crystal; symmetry; system; functional; result
LuPtSn; F-43m; -; LDA; net magnetization 0.00 μ_B/atom
Zr2Nb3MoB12; P6/mmm; (10-16) surface; r²SCAN; γ_surf 2.00 J m-2